Ru2Si (Pnma), 0.2 at.% excess Si / PBEsol + dilute-defect thermodynamics (remark: the same calculation in r2SCAN missed its lab check on diffusion in compounds) / effective diffusion activation energy, Ru vacancy mechanism, c direction, 300 °C, including vacancy formation and migration 3.31 eV / effective diffusion activation energy, Si vacancy mechanism, c direction, 300 °C, including vacancy formation and migration 5.85 eV / Q_eff (Ru interstitial, ∥ c, 300 °C), formation plus migration 5.17 eV